Computed values

When CoMn7 in R-3m is calculated with SevenNet-0 (machine-learned potential), the formation energy from the elements is 0.02 eV per atom.